First-principles data

PET-MAD-S 1.6 (machine-learned potential) gives MgPd3Cu2 (space group P-3m1) a B_0 of 124 GPa.
SevenNet-l3i5 (machine-learned potential) predicts that Ag2Pd7 (space group P-31m) has a B_0 of 150 GPa.
PET-MAD-S 1.6 (machine-learned potential) predicts that CaPb2Te3 (space group P-3m1) has a B_0 of 40 GPa.
DFT (r2SCAN) gives Cu3Ta3Ti (space group P-6m2) a B_0 of 184 GPa.
EAM (force field) predicts that FePd3Cu (space group Cmcm) has a B_0 of 169 GPa.
PET-MAD-S 1.6 (machine-learned potential) predicts that NaLi5Te2F2 (space group I4/mmm) has a B_0 of 40 GPa.
SevenNet-0 (machine-learned potential) gives Ca2MgTe3 (space group Immm) a B_0 of 41 GPa.
DFT-PBEsol predicts that Ta3NbV (space group C2/m) has a B_0 of 198 GPa.
PET-OMat-S (machine-learned potential) predicts that Ca4LaSe5 (space group I4/mmm) has a B_0 of 52 GPa.
DFT-PBEsol predicts that LuS4Te2Y3 (space group C2) (remark: doubtful: it relaxed to a cell whose proportions differ from the given one's by over 8%) has a B_0 of 50 GPa.
DFT (r2SCAN) gives AuIr2Zn3 (space group P2/m) a B_0 of 198 GPa.
MACE-MPA-0 (machine-learned potential) gives AsHf8Ni4P3 (space group Cm) a B_0 of 153 GPa.
DFT (r2SCAN) predicts that GaMo2W (space group P4_2/mmc) has a B_0 of 255 GPa.
SevenNet-l3i5 (machine-learned potential) predicts that Ir3La2Ni (space group R-3m) has a B_0 of 149 GPa.
PET-OMAD-S (machine-learned potential) gives Ag2GeS4Si (space group Pmn2_1) a B_0 of 49 GPa.
DFT-PBEsol predicts that Al2LaSc (space group P4/mmm) has a B_0 of 65 GPa.